Calculated properties

With r²SCAN, we obtain for a Ga atom (with a share of the trapped electrons; neighbours O at 1.92, 1.94 and 2.05 Å; nearest metal In at 2.87 Å; 2.45 Å from the defect) at interstitial H (charge -1; as a hydroxyl; nearest metals Ga at 2.4 Å, Ga at 2.5 Å, In at 2.6 Å, In at 2.7 Å and Zn at 3.2 Å) in amorphous In-Ga-Zn oxide (In:Ga:Zn = 3:1:2) (remark: not checked against measurements; a learned potential made the glass; it may ionize in a larger cell; metals trap two of the electrons, and in HSE06 such forms are almost never as stable as charge +1; without the cell's charged background, about 0.2 eV higher per unit of positive charge; with the core hole its sign may differ) an initial-state Ga 1s core-level binding energy shift relative to the Ga average in the defect-free film of 0.44 eV and a ΔEB(Ga 1s, initial state) with respect to the same site in the defect-free cell of 0.03 eV.

Calculations on a Ga atom (bonded to 4 O; 2.94 Å from the defect) at interstitial H (charge -1; as H on metal; nearest metals Zn at 1.6 Å, Zn at 1.8 Å, Zn at 2.6 Å, Ga at 2.9 Å and Ga at 3.4 Å) in a-In–Ga–Zn–O with cation ratio In:Ga:Zn = 1:3:6 with r²SCAN (remark: not checked against measurements; a learned potential made the glass; usually not the lowest form at this charge; includes a lasting rearrangement of the glass; without the cell's charged background, about 0.2 eV higher per unit of positive charge; with the core hole its sign may differ) yield an initial-state Ga 1s core-level binding energy shift relative to the Ga average in the defect-free film of -0.56 eV and a ΔEB(Ga 1s, initial state) with respect to the same site in the defect-free cell of -0.47 eV.